{"compound": "α-cristobalite SiO2(101) with 4.9 single silanols per nm²", "system": "band of the bend of OH bonded to Si (mixed with the Si-O stretch of OH bonded to Si; one mode per cell) at the reacting site before the step O-HfCl3* + H2Se → O-HfCl2(SeH)* + HCl (earlier: HfCl4 binds at O-H and loses Cl as HCl), 1.6 nm² cell", "method": "HSE06-D3(BJ)", "remark": "such values missed their lab check in r2SCAN+rVV10", "band position (harmonic approximation) [cm-1]": 918}